First-principles data

## ScMg₂Pd₂ in C2/m
DFT (r2SCAN) results
Sc 3d orbital occupancy per atom: 1.9
E_F-referenced center of mass of the occupied Sc 3d partial DOS: -2.20 eV
Pd 4d orbital occupancy per atom: 9.5
E_F-referenced center of mass of the occupied Pd 4d partial DOS: -3.41 eV